Computed values

Within TM, Fe4Ru8MgInGa2 [I4/mmm] is found to have an electronic density of states near the Fermi level (within about 0.4 eV) of 0.794 states/eV per atom, a near-EF spin polarization of 47.59 % and a largest atomic spin magnetic moment of 2.787 Bohr magnetons.
Within TPSS, Si substituting for Al (4-fold site) in Hf2Zr2Al2C5 [Cm] (1 in 6) is found to have an electronic density of states near the Fermi level (within about 0.4 eV) of 0.265 states/eV per atom.
AuAl7 [Fm-3m] was studied in optB88-vdW (remark: doubtful), where its electronic density of states near the Fermi level (within about 0.4 eV) equals 0.369 states/eV per atom.
Within mTASK, ZrCoCu4 [F-43m] is found to have an electronic density of states near the Fermi level (within about 0.4 eV) of 0.488 states/eV per atom, a near-EF spin polarization of -13.54 % and a largest atomic spin magnetic moment of 2.013 Bohr magnetons.
Within SG4, a Pb atom occupying an Au lattice site (next to 9 Au and 3 Sn) in Au5Sn [R32] (on 1 of 20 sublattice sites) (remark: doubtful) is found to have an electronic density of states near the Fermi level (within about 0.4 eV) of 0.292 states/eV per atom.
Within HSE06 hybrid DFT, Ga substituting for Mg (site 3 of 3) in Mg5Ag6Al [C2/m] (1 in 10) is found to have an electronic density of states near the Fermi level (within about 0.4 eV) of 0.232 states/eV per atom.
Within r²SCAN-L, a Si atom occupying a Bi lattice site in GeBiTe3 [P2_1/m] (25% Si doping) is found to have an electronic density of states near the Fermi level (within about 0.4 eV) of 0.499 states/eV per atom.
An In atom occupying a Sn lattice site in SnSi2As4 [P-42m] (on 1 of 4 sublattice sites) was studied in GGA-PBEsol, where its electronic density of states near the Fermi level (within about 0.4 eV) equals 0.225 states/eV per atom.
Within GGA-PBEsol, an Al atom occupying a Si lattice site (next to 6 Si) in GeSi7 [R-3m] (on 1 of 28 sublattice sites) is found to have an electronic density of states near the Fermi level (within about 0.4 eV) of 0.484 states/eV per atom.
Within r²SCAN+SOC, a Ge atom occupying an Al lattice site in FeSi-type PdAl (on 1 of 16 sublattice sites) is found to have an electronic density of states near the Fermi level (within about 0.4 eV) of 0.207 states/eV per atom.
A N atom occupying an O lattice site (4-fold site) in perovskite gadolinium nickelate [Pnma] (on 1 of 24 sublattice sites) was studied in r2SCAN meta-GGA, where its electronic density of states near the Fermi level (within about 0.4 eV) equals 0.135 states/eV per atom, its near-EF spin polarization equals 95.72 % and its largest atomic spin magnetic moment equals 6.923 Bohr magnetons.
A Li atom occupying a Zn lattice site (site 2 of 5) in CaYZn10 [Pmmm] (on 1 of 20 sublattice sites) was studied in GGA-PBEsol, where its electronic density of states near the Fermi level (within about 0.4 eV) equals 0.333 states/eV per atom.